Computed values

Formula, System, Theory, Remark, "Electronic energy change of the reaction, ΔE [eV]", "ΔG_rxn (200 °C, each gas at 1 bar) [eV]", "ΔG_rxn (300 °C, each gas at 1 bar) [eV]", "ΔG_rxn (400 °C, each gas at 1 bar) [eV]"
the reaction Ir(CH2CHCH2)3(g) → Ir(s) + 3/2 CH3CHCH2(g) + 3/2 CH2CCH2(g), -, r²SCAN+rVV10//rev-vdW-DF2, "this method missed its lab check, putting depositions too far uphill", 0.73, -1.22, -1.59, -1.96
reaction MoH2Cp2(g) + 4 CH3CH2OH(g) → Mo(s) + 4 CH3CHO(g) + 5 C2H4(g), -, r²SCAN+rVV10//rev-vdW-DF2, "this method missed its lab check, putting depositions too far uphill", 4.02, 0.18, -0.53, -1.24
the reaction Ru(C2H5)Cp(CO)2(g) + (CH3)3CNH2(g) → Ru(s) + 5 C2H4(g) + HCN(g) + 2 CO(g), -, RPBE//rev-vdW-DF2, "this method missed its lab check, putting depositions too far uphill", 5.33, 0.26, -0.69, -1.62
reaction Rh(C2H4)2(acac)(g) + 3 NH3(g) → Rh(s) + 2 C2H4(g) + 3 HCN(g) + 2 CO(g) + 13/2 H2(g), acac: acetylacetonate, RPBE//rev-vdW-DF2, "this method missed its lab check, putting depositions too far uphill", 8.62, 0.56, -0.76, -2.09
reaction 3 Mo(N(CH3)2)4(g) + SiCl4(g) → Mo3Si(s) + 12 CH3NCH2(g) + 4 H2(g) + 4 HCl(g), -, r²SCAN+rVV10//rev-vdW-DF2, "this method missed its lab check, putting depositions too far uphill", 12.95, -0.37, -2.73, -5.09
the reaction Ta(CH3O)5(g) + 2 SiHCl3(g) → TaSi2(s) + 5 CO(g) + 11/2 H2(g) + 6 HCl(g), -, RPBE//rev-vdW-DF2, "this method missed its lab check, putting depositions too far uphill", 13.27, 2.93, 1.17, -0.59
the reaction Mo(C6H6)2(g) + 2 SiH4(g) → MoSi2(s) + 2 C6H6(g) + 4 H2(g), -, rev-vdW-DF2, "this method missed its lab check, putting depositions too far uphill", -3.31, -5.07, -5.41, -5.76
reaction NiCp2(g) + 2/3 Si3H8(g) → NiSi2(s) + 2 CpH(g) + 5/3 H2(g), -, RPBE//rev-vdW-DF2, "this method missed its lab check, putting depositions too far uphill", -2.04, -2.99, -3.20, -3.40
reaction Ru(CO)5(g) + 2 [Al(CH3)2Cl]2(g) → RuAl2(s) + 2 Al(CH3)Cl2(g) + 5 CO(g) + 6 CH3(g), -, rev-vdW-DF2, "this method missed its lab check, putting depositions too far uphill", 15.04, 7.30, 5.88, 4.48
reaction Rh(Me-amd)(CO)2(g) + [Al(CH3)2Cl]2(g) + 2 H2(g) → RhAl(s) + Al(Me-amd)Cl2(g) + 2 CO(g) + 4 CH4(g), "Me-amd: N,N'-dimethylacetamidinate", r²SCAN+rVV10//rev-vdW-DF2, "this method missed its lab check, putting depositions too far uphill", -4.17, -5.70, -6.06, -6.40
the reaction Pt(CH2CHCH2)2(g) + SiH4(g) → PtSi(s) + 2 CH3CHCH2(g) + H2(g), -, RPBE//rev-vdW-DF2, "this method missed its lab check, putting depositions too far uphill", -3.00, -3.66, -3.82, -3.97
reaction 1/2 Co2(CO)8(g) + Si2H6(g) → CoSi2(s) + 4 CO(g) + 3 H2(g), -, RPBE//rev-vdW-DF2, "this method missed its lab check, putting depositions too far uphill", 1.28, -2.35, -3.03, -3.71
reaction WOCl4(g) + 4 SiH3CH3(g) → WSi2(s) + 2 SiCl2(g) + CO(g) + 15/2 H2(g) + 3 CH3(g), -, RPBE//rev-vdW-DF2, "this method missed its lab check, putting depositions too far uphill", 8.67, 2.59, 1.52, 0.44
deposition of one formula unit of solid Ru2Si3 from the gaseous precursors 2 RuH2(PF3)4 + 6 SiH2I2 with 3 SiI4 + 8 PF3 + 8 H2 as gaseous by-products, -, rev-vdW-DF2, "this method missed its lab check, putting depositions too far uphill", 0.67, -6.71, -8.09, -9.45